DFT results

DFT (r2SCAN) gives Ta on W's site in 2H-WSe2 [P63/mmc] (2H polytype, at the measured lattice, charge -1) a Se Bader charge (mean of 6 atoms, 2.6 Å from defect centre) of -0.63 e, a W Bader charge (mean of 6 atoms, 3.3 Å from defect centre) of 1.05 e and a Se Bader charge (mean of 3 atoms, 4.1 Å from defect centre) of -0.56 e.

r2SCAN (VASP) predicts that substitutional Se solute on the P site at a coherent (111) twin boundary in GaP [F-43m] (rotation twin, q = +1) has a Bader charge of Se at the site nearest the fault plane of -0.8 e, a distance from Se on the site closest to the fault plane to its nearest Ga neighbor of 2.531 Å, an off-center displacement of Se at the site closest to the fault plane of 0.00 Å, a Bader charge on Se in the bulk-like region far from the fault of -0.7 e, a shortest Se–Ga bond length far from the fault of 2.530 Å and a Se off-site displacement (far from the fault plane) of 0.00 Å.

DFT (r2SCAN) predicts that substitutional Se solute on the Ru site at a coherent (10-11) twin boundary in Ru [P63/mmc] has a q_Bader(Se), tighter site in the fault plane of -0.37 e, a Se nearest-neighbour distance at the tighter fault-plane site of 2.515 Å, a Bader charge on Se in the bulk-like region far from the fault of -0.34 e, a shortest bond length of Se in the bulk-like region away from the fault of 2.667 Å and a defect relaxation volume away from the fault, in the bulk-like region of 2.6 Å^3.

DFT (r2SCAN) predicts that Se on W's site at the top of the slip by 1/2[11-1] on (112) in W [Im-3m] has a Bader charge of Se at the site nearest the fault plane of -0.85 e, a shortest interatomic distance from Se at the site adjacent to the fault plane (closest site) of 2.652 Å, a Bader charge on Se in the bulk-like region far from the fault of -0.74 e, a shortest bond length of Se in the bulk-like region away from the fault of 2.76 Å and a defect relaxation volume away from the fault, in the bulk-like region of -0.2 Å^3.

r2SCAN on r2SCAN+rVV10 geometries gives a Se atom (bonded to 2 H, and to Ni of the surface) of intact adsorbed H2Se on clean NiAl(110) (adsorbed at an areal density of 1.08/nm²) (remark: at best metastable, as a reacted form is lower) a Bader effective charge of selenium in the ground state of 0.22 e, a Bader charge of Se with the core hole (hole charge included) of 0.13 e and a Bader electrons gained by the adsorbate upon core-hole creation (overestimates the charge transfer) of 0.72.

DFT (r2SCAN) predicts that Se_Au at the (111) intrinsic stacking fault in Au [Fm-3m] has a Bader charge of Se at the site nearest the fault plane of -0.12 e, a shortest interatomic distance from Se at the site adjacent to the fault plane (closest site) of 2.853 Å, a Bader charge on Se in the bulk-like region far from the fault of -0.12 e, a shortest bond length of Se in the bulk-like region away from the fault of 2.941 Å and a defect relaxation volume away from the fault, in the bulk-like region of 3.8 Å^3.

DFT (r2SCAN) gives Se_Cu at the (111) intrinsic stacking fault in Cu [Fm-3m] a Bader charge of Se at the site nearest the fault plane of -0.54 e, a shortest interatomic distance from Se at the site adjacent to the fault plane (closest site) of 2.585 Å, a Bader charge on Se in the bulk-like region far from the fault of -0.54 e, a shortest bond length of Se in the bulk-like region away from the fault of 2.584 Å and a defect relaxation volume away from the fault, in the bulk-like region of 7.7 Å^3.

DFT (r2SCAN) predicts that Se on As's site at the intrinsic stacking fault on (111) in AlAs [F-43m] (charge +1) has a Bader charge of Se at the site nearest the fault plane of -1.59 e, a shortest interatomic distance from Se at the site adjacent to the fault plane (closest site) of 2.557 Å, a Bader charge on Se in the bulk-like region far from the fault of -1.59 e and a shortest bond length of Se in the bulk-like region away from the fault of 2.556 Å.

DFT (r2SCAN) predicts that Mo-site Se at the energy barrier top for 1/2[11-1] shear on (112) in Mo [Im-3m] has a Bader charge of Se at the site nearest the fault plane of -0.91 e, a shortest interatomic distance from Se at the site adjacent to the fault plane (closest site) of 2.663 Å, a Bader charge on Se in the bulk-like region far from the fault of -0.89 e, a shortest bond length of Se in the bulk-like region away from the fault of 2.743 Å and a defect relaxation volume away from the fault, in the bulk-like region of -0.6 Å^3.

DFT (r2SCAN) predicts that Se_Si at the (0001) stacking fault in TaSi2 [P6222] (one half-crystal displaced by 1/6[2-1-10] relative to the other) has a Bader charge of Se at the site nearest the fault plane of -0.90 e, a shortest interatomic distance from Se at the site adjacent to the fault plane (closest site) of 2.6 Å, a Bader charge on Se in the bulk-like region far from the fault of -0.90 e, a shortest bond length of Se in the bulk-like region away from the fault of 2.598 Å and a defect relaxation volume away from the fault, in the bulk-like region of 3.3 Å^3.

DFT (r2SCAN) predicts that Se on O's site in InGaZnO4 [P2/m] (Ga and Zn ordered in rows, charge +2, on the O site with 2 Ga at 1.90 Å and 2 Zn at 1.99 to 2.34 Å, atom: Se with 1 O at 1.84 Å, 1 Zn at 2.32 Å and 2 Ga at 2.41 to 2.42 Å, part of the defect) has a ground-state partial charge on selenium from Bader analysis of 0.01 e.

r2SCAN on r2SCAN+rVV10 geometries gives a Se atom (bonded to 2 H) of gaseous hydrogen selenide (H2Se) (isolated molecule) a Bader effective charge of selenium in the ground state of 0.14 e and a Bader charge of Se with the core hole (hole charge included) of 0.35 e.